Computed values

| Formula | Method | Remark | Reaction threshold energy from thermochemistry at 0 K [eV] |
|---|---|---|---|
| reaction IrOI₂(g) + e⁻ → IrI₂⁻(g) + O(g) | CCSD(T)//ωB97X-D3(BJ) | not checked against measurements; some of this molecule's thresholds have a large triples correction; includes a large, rough spin-orbit shift | 1.19 |
| gas-phase dissociative ionization e⁻ + SiMe3(tBu) → SiMe2(tBu)⁺ + CH3 + 2 e⁻ | B2GP-PLYP-D3(BJ)//ωB97X-D3(BJ) | not checked against measurements | 9.86 |
| gas-phase dissociative electron attachment e⁻ + SiMe2(vinyl) → SiMe(vinyl)⁻ + CH3 | B2GP-PLYP-D3(BJ)//ωB97X-D3(BJ) | not checked against measurements | 1.92 |
| SH⁻ + Ti(SH) fragmentation channel in DEA to gaseous Ti(SH)₂ | CCSD(T)//ωB97X-D3(BJ) | not checked against measurements | 1.63 |
| the gas-phase dissociative electron attachment e⁻ + SiH2(SMe2) → SiH2⁻ + Me2S | r2SCAN-D4//ωB97X-D3(BJ) | not checked against measurements | -0.03 |
| gas-phase dissociative electron attachment e⁻ + Ta(NtBu)H2 → Ta(NtBu)H⁻ + H | ωB97M-V//ωB97X-D3(BJ) | not checked against measurements | 2.24 |
| gas-phase dissociative ionization e⁻ + Mo(MeCp)(CO)(NO) → Mo(CO)(NO) + MeCp⁺ + 2 e⁻ | B2GP-PLYP-D3(BJ)//ωB97X-D3(BJ) | not checked against measurements; the double hybrid and the other functionals disagree; a ground state's spin is unsure; spin-contaminated | 13.53 |
| dissociation of an isolated BOI molecule into BI and O⁻ upon capture of a free electron | ωB97M-V//ωB97X-D3(BJ) | not checked against measurements | 7.07 |
| gas-phase dissociative electron attachment e⁻ + AlMe2(CH2Ph) → AlMe(CH2Ph)⁻ + CH3 | PBE0-D3(BJ)//ωB97X-D3(BJ) | not checked against measurements | 2.27 |
| gas-phase dissociative ionization e⁻ + GeMe2(NH2) → GeMe(NH2) + CH3⁺ + 2 e⁻ | PBE0-D3(BJ)//ωB97X-D3(BJ) | not checked against measurements | 11.54 |
| electron-impact ion-pair formation from gas-phase BCl₂(NCO) yielding BCl₂⁺ and NCO⁻ | PBE0-D3(BJ)//ωB97X-D3(BJ) | not checked against measurements | 9.65 |
| dissociative electron ionisation of an isolated Hf(NH₂)₃ molecule into Hf(NH₂)₂⁺, neutral NH₂ and 2 outgoing electrons | B2GP-PLYP-D3(BJ)//ωB97X-D3(BJ) | not checked against measurements | 10.56 |
| gas-phase ion-pair production with cation rearrangement (e⁻ + SnH₂(SiH₃) → SnH(SiH₃)⁺ + H⁻ + e⁻) | B2GP-PLYP-D3(BJ)//ωB97X-D3(BJ) | not checked against measurements | 8.84 |
| the gas-phase dissociative electron attachment e⁻ + IrO2F → IrOF⁻ + O | ωB97M-V//ωB97X-D3(BJ) | not checked against measurements | 1.56 |
| the gas-phase dissociative ionization e⁻ + InCl(NMe2)2 → In(NMe2)2 + Cl⁺ + 2 e⁻ | B2GP-PLYP-D3(BJ)//ωB97X-D3(BJ) | not checked against measurements | 16.87 |
| the gas-phase dissociative electron attachment e⁻ + Ir(EtCp)(C2H4) → Ir(C2H4) + EtCp⁻ | PBE0-D3(BJ)//ωB97X-D3(BJ) | not checked against measurements | 2.36 |